Formula & Space group & Method & Lattice vibrational free energy at 50 K [meV atom⁻¹] & Lattice vibrational free energy at 100 K [meV atom⁻¹] & Lattice vibrational free energy at 200 K [meV atom⁻¹] & Lattice vibrational free energy at 298 K [meV atom⁻¹] & Lattice vibrational free energy at 600 K [meV atom⁻¹] & Lattice vibrational free energy at 1000 K [meV atom⁻¹] \\
\hline
tetragonal SrMnAsF & P4/nmm, no. 129 & r2SCAN & 32 & 29 & 11 & -17 & -147 & -378 \\
cubic Ba$_2$ZnRhO$_6$ & Fm-3m, no. 225 & r2SCAN & 51 & 49 & 37 & 16 & -88 & -283 \\
triclinic Ca$_2$Cr$_2$O$_7$ & P-1, no. 2 & r²SCAN+U & 69 & 67 & 58 & 41 & -46 & -216 \\
monoclinic SrCu(OH)$_4$·H$_2$O & P2/c, no. 13 & r2SCAN & 175 & 173 & 165 & 152 & 83 & -53 \\
orthorhombic Zn$_2$InTaN$_4$ & Pmn2$_1$, no. 31 & r2SCAN & 66 & 64 & 53 & 34 & -58 & -235 \\
hexagonal Ba$_2$SrI$_6$ & P-62m, no. 189 & r²SCAN+rVV10 & 11 & 1 & -36 & -86 & -281 & -601 \\
Ca3PbH2 & Cmcm & r2SCAN & 76 & 72 & 56 & 31 & -77 & -273 \\
tetragonal MgP$_2$ & P4$_3$2$_1$2, no. 96 & r2SCAN & 50 & 48 & 37 & 16 & -86 & -278 \\
trigonal SrZnO$_2$ & P3$_1$21, no. 152 & r2SCAN & 49 & 46 & 32 & 9 & -102 & -305 \\
monoclinic NiSO$_4$·H$_2$O & C2/c, no. 15 & r²SCAN+U & 142 & 141 & 135 & 124 & 62 & -66 \\
trigonal SrRu$_2$O$_6$ & P-31m, no. 162 & r2SCAN & 67 & 65 & 55 & 39 & -48 & -219 \\
Y2Te2S & Ibam & r²SCAN+rVV10 & 25 & 19 & -5 & -41 & -193 & -455 \\
monoclinic AgScP$_2$O$_7$ & C2, no. 5 & r2SCAN & 88 & 86 & 77 & 61 & -19 & -177 \\
orthorhombic ScCrO$_4$ & Fddd, no. 70 & r²SCAN+U & 71 & 70 & 61 & 45 & -39 & -206 \\
trigonal AlSiTe$_3$ & P-31m, no. 162 & r²SCAN+rVV10 & 31 & 26 & 4 & -29 & -171 & -419 \\
orthorhombic MnNb$_2$O$_6$ & Pbcn, no. 60 & r²SCAN+U & 68 & 67 & 59 & 43 & -40 & -205 \\
cubic Ba$_2$CaFeO$_6$ & Fm-3m, no. 225 & r²SCAN+U & 52 & 50 & 37 & 16 & -87 & -281 \\
CuNbO3 & P21/c & r2SCAN & 59 & 56 & 45 & 25 & -73 & -260 \\
tetragonal Zn$_2$GeSiP$_4$ & I-4, no. 82 & r2SCAN & 49 & 47 & 35 & 14 & -90 & -285 \\
AgCrO2F2 & P21/m & r²SCAN+U & 56 & 53 & 40 & 19 & -85 & -279 \\
rhombohedral Zn$_3$Ga$_2$Se$_6$ & R3, no. 146 & r2SCAN & 28 & 24 & 2 & -30 & -173 & -421 \\
trigonal Lu$_2$O$_2$S & P-3m1, no. 164 & r2SCAN & 52 & 49 & 37 & 16 & -87 & -282 \\
tetragonal K$_3$(SeO$_4$)F & I4/mcm, no. 140 & r2SCAN & 52 & 48 & 30 & 3 & -117 & -333 \\
Lu2Si2O7 & P43212 & r2SCAN & 84 & 82 & 75 & 60 & -16 & -170 \\